DFT results

With DFT-HSE06, we obtain for a defect pair of iron at the gallium position and zirconium at the gallium position (Fe_{Ga}–Zr_{Ga}) in beta-gallium oxide (No. 12) (in its lowest form at each charge) (remark: the supercell may bias an open shell's anisotropy; not checked against measurements) a slope of the formation energy with tensile biaxial strain in the (001) plane (charge 0) of -185 meV/% and a slope of the formation energy with tensile strain under uniaxial stress along [100] (charge 0) of -45 meV/%.

Calculations on a defect pair of magnesium at the indium position and oxygen at the phosphorus position (Mg_{In}–O_{P}) in indium phosphide (charge 0, C3v symmetry, local vibrational mode: the 2nd highest of 4, 2-fold degenerate, in a phonon gap) with PBEsol at r2SCAN's lattice (remark: its lab check passed, but had no case like this) yield a harmonic wavenumber (64-site cell, one k-point) of 253 cm-1.

With harmonic transition-state theory on RPBE//rev-vdW-DF2, we obtain for the reaction MoCl5* → MoCl4* + Cl* on Mo/Si-terminated tetragonal MoSi2(110) a log10 of the forward rate constant in s⁻¹ (200 °C) of 9.8, a log10 of the forward rate constant in s⁻¹ (300 °C) of 10.4, a log10 of the forward rate constant in s⁻¹ (400 °C) of 10.8, a log10 of the backward rate constant in s⁻¹ (300 °C, per site at unit coverages) of 5.1 and a log10 of the reaction probability per collision from the gas (300 °C) of 0.0.

Calculations on one impact of a neutral 25 eV Ar atom on Si(100)-(2×1), with one OH and one H on each dimer, and every OH on the same side of the row, after 3.4 exchanges per nm² of OH for Cl (incident along the normal, on a line that passes 1.39 Å from Cl 1.9 Å above the top and 1.74 Å from Si 0.1 Å below the top, slab at 0 K) with RPBE on r2SCAN geometries (remark: not checked against measurements; a longer run might end differently; one trajectory, not a mean) yield a lasting energy change (of the relaxed slab and whatever left it, at rest, over the untouched slab and the free projectile) of 2.39 eV.

Calculations on the reaction WOCl4(g) + CO(g) → W(s) + CO2(g) + 2 Cl2(g) with ωB97M-V with measured sublimation enthalpies (remark: this method missed its lab check) yield a reaction enthalpy at 298 K of 3.57 eV.

Calculations on a suspended (100)-oriented film, 3.07 nm in thickness, of cobalt monosilicide (No. 198) (56 atomic layers, both faces Co/Si-terminated and cut 1.32 Å above the next Co/Si layer, 300 K, current along the more conductive in-plane <100> axis) with RPBE on rescaled r2SCAN geometries (remark: not checked against measurements; functionals differ widely on its moments; very sensitive to the Fermi level) yield a ballistic conductance per width (Fermi level shifted by -0.2 eV) of 11.4 G₀/nm, a ballistic conductance per width (Fermi level shifted by -0.1 eV) of 8.07 G₀/nm, a ballistic conductance per width (Fermi level shifted by +0.1 eV) of 5.61 G₀/nm and a ballistic conductance per width (Fermi level shifted by +0.2 eV) of 5.89 G₀/nm.

Calculations on a defect pair of gallium at the magnesium position and nitrogen at the oxygen position (Ga_{Mg}–N_{O}) in magnesium oxide (charge -1, spin 1/2, about C4v symmetry, nucleus: N with 1 Ga at 1.90 Å and 5 Mg at 2.08 to 2.10 Å, part of the defect, 1.9 Å from the atom with the most spin) with DD-PBE0 on HSE06 geometries (remark: this charge is never the stable one) yield an isotropic ¹⁴N hyperfine coupling a of 27.1 MHz, an axial ¹⁴N hyperfine coupling b (A∥ = a + 2b) of 3.58 MHz, a quadrupole coupling eQVzz/h of ¹⁴N of 1.43 MHz and a net spin on the atom (in its Voronoi cell) of 0.066 electrons.

Calculations on NiCp adsorbed on Al-terminated NiAl(100) with RPBE//rev-vdW-DF2 (remark: the same calculation in rev-vdW-DF2 missed its lab check) yield a formation energy (against Ni(s), CH4(g) and H2(g)) of 4.71 eV.